ordered Mg0.4Zn0.2Cd0.4S0.4Te0.6 in Cm, monoclinic
functional: r²SCAN
average distance between Cd and its 4 nearest neighbours: 2.728 Å
average distance between Zn and its 4 nearest neighbours: 2.491 Å

ordered Cd0.25Hg0.75S0.25Se0.25Te0.5 in Cm, monoclinic
functional: r²SCAN
average distance between Cd and its 4 nearest neighbours: 2.723 Å
average distance between Hg and its 4 nearest neighbours: 2.740 Å